Computed values

| Formula | System | Theory | Remark | Result |
|---|---|---|---|---|
| amorphous gallium zinc oxide with an atomic Ga:Zn ratio of 2:1 | O atom (bonded to 3 Ga and 1 Zn; to 2 Ga and 1 Zn without the defect; 3.51 Å from the defect) at an O vacancy (charge +2; the missing O was bonded to 2 Ga and 1 Zn; nearest metals Zn at 2.2 Å, Ga at 2.9 Å, Ga at 3.4 Å, Ga at 3.4 Å and Zn at 3.4 Å) | LAK on r2SCAN geometries | such values missed their lab check; a learned potential made the glass; includes a lasting rearrangement of the glass | ¹⁷O quadrupole coupling constant (C_Q) 2.17 MHz |
| amorphous In-Ga oxide (In:Ga = 2:1) | O atom (bonded to 3 In and 1 Ga; 3.39 Å from the defect) at an O vacancy holding two H (charge +2; as one H on metal and a hydroxyl; the missing O was bonded to 4 In; nearest metals In at 2.1 Å, In at 2.2 Å, In at 2.5 Å, In at 2.6 Å and Ga at 3.6 Å) | HSE06 on r2SCAN geometries | such values missed their lab check; a learned potential made the glass | ¹⁷O quadrupole coupling constant (C_Q) -2.31 MHz |
| amorphous indium gallium oxide with an atomic In:Ga ratio of 1:5 | O atom (bonded to 3 Ga at 1.84 to 2.02 Å), sample 7, generated by quenching, no defect introduced | HSE06 on r2SCAN geometries | such values missed their lab check; a learned potential made the glass | ¹⁷O quadrupole coupling constant (C_Q) 4.86 MHz |
| amorphous In-Zn oxide (In:Zn = 2:1) | O atom (bonded to 4 In; 3.72 Å from the defect) at an O vacancy (charge +2; the missing O was bonded to 3 In and 1 Zn; nearest metals Zn at 2.0 Å, In at 2.4 Å, In at 2.5 Å, In at 2.6 Å and In at 3.3 Å) | LAK on r2SCAN geometries | such values missed their lab check; a learned potential made the glass | ¹⁷O quadrupole coupling constant (C_Q) -3.10 MHz |
| amorphous In-Ga oxide (In:Ga = 1:2) | O atom (bonded to 3 In; 3.01 Å from the defect) at an O vacancy holding one H (charge +1; as H on metal; the missing O was bonded to 3 Ga; nearest metals Ga at 1.6 Å, Ga at 2.8 Å, Ga at 2.9 Å, In at 3.1 Å and Ga at 3.5 Å) | r2SCAN | such values missed their lab check; a learned potential made the glass | ¹⁷O quadrupole coupling constant (C_Q) 5.70 MHz; asymmetry parameter of the nuclear quadrupole interaction 0.59 |
| amorphous gallium zinc oxide with an atomic Ga:Zn ratio of 5:1 | O atom (bonded to 3 Ga; 3.18 Å from the defect) at interstitial H (charge -1; as a hydroxyl; nearest metals Ga at 2.4 Å, Ga at 2.5 Å, Ga at 2.9 Å, Ga at 3.0 Å and Ga at 3.2 Å) | LAK on r2SCAN geometries | such values missed their lab check; a learned potential made the glass; metals trap two of the electrons; includes a lasting rearrangement of the glass | ¹⁷O quadrupole coupling constant (C_Q) 4.95 MHz |
| amorphous indium gallium oxide with an atomic In:Ga ratio of 3:1 | O atom (bonded to 3 In and 1 Ga; 3.12 Å from the defect) at an O vacancy holding two H (charge +2; as one H on metal and a hydroxyl; the missing O was bonded to 2 In and 2 Ga; nearest metals Ga at 1.8 Å, In at 2.4 Å, Ga at 2.4 Å, In at 2.4 Å and Ga at 3.4 Å) | HSE06 on r2SCAN geometries | such values missed their lab check; a learned potential made the glass | ¹⁷O quadrupole coupling constant (C_Q) 2.89 MHz |
| amorphous indium zinc oxide with an atomic In:Zn ratio of 5:1 | O atom (bonded to 3 In and 1 Zn; 2.69 Å from the defect) at interstitial H (charge -1; as H on metal; nearest metals In at 1.9 Å, In at 2.0 Å, Zn at 2.7 Å, In at 3.2 Å and In at 3.4 Å) | LAK on r2SCAN geometries | such values missed their lab check; a learned potential made the glass; usually not the lowest form at this charge; the sign means little, as η is near 1 | ¹⁷O quadrupole coupling constant (C_Q) -1.86 MHz |
| amorphous In-Zn oxide (In:Zn = 1:5) | O atom (bonded to 3 In and 1 Zn; 2.74 Å from the defect) at an O vacancy with one H 2.6 Å away (charge +1; as H on metal; the missing O was bonded to 1 In and 3 Zn; the metals nearest to the vacant site are Zn at 2.4 Å, Zn at 2.6 Å, Zn at 2.7 Å, In at 2.9 Å and Zn at 3.1 Å) | LAK on r2SCAN geometries | such values missed their lab check; a learned potential made the glass; includes a lasting rearrangement of the glass | ¹⁷O quadrupole coupling constant (C_Q) -2.22 MHz |
| amorphous oxide with a metal composition of In:Ga:Zn = 2:3:1 | O atom (bonded to 3 In and 1 Zn; 2.87 Å from the defect) at interstitial H (charge -1; as a hydroxyl; nearest metals In at 2.6 Å, In at 2.7 Å, In at 2.7 Å, In at 2.8 Å and In at 2.9 Å) | LAK on r2SCAN geometries | such values missed their lab check; a learned potential made the glass; it may ionize in a larger cell; metals trap two of the electrons, and in HSE06 such forms are almost never as stable as charge +1; includes a lasting rearrangement of the glass | ¹⁷O quadrupole coupling constant (C_Q) 1.22 MHz |
| amorphous oxide with a metal composition of In:Ga:Zn = 1:4:1 | O atom (bonded to 1 In and 3 Ga; 3.03 Å from the defect) at an O vacancy holding one H (charge +1; as H on metal; the missing O was bonded to 1 In and 2 Ga; nearest metals Ga at 2.1 Å, In at 2.5 Å, Ga at 2.6 Å, Ga at 3.2 Å and Ga at 3.4 Å) | r2SCAN | such values missed their lab check; a learned potential made the glass | ¹⁷O quadrupole coupling constant (C_Q) 2.53 MHz; asymmetry parameter of the nuclear quadrupole interaction 0.44 |
| amorphous gallium zinc oxide with an atomic Ga:Zn ratio of 1:2 | O atom (bonded to 1 Ga and 2 Zn; 2.09 Å from the defect) at interstitial H (charge -1; as a hydroxyl; nearest metals Ga at 2.3 Å, Zn at 2.4 Å, Zn at 2.6 Å, Zn at 2.7 Å and Zn at 3.0 Å) | r2SCAN | such values missed their lab check; a learned potential made the glass; metals trap two of the electrons, and in HSE06 such forms are almost never as stable as charge +1; includes a lasting rearrangement of the glass | ¹⁷O quadrupole coupling constant (C_Q) -4.41 MHz; asymmetry parameter of the nuclear quadrupole interaction 0.53 |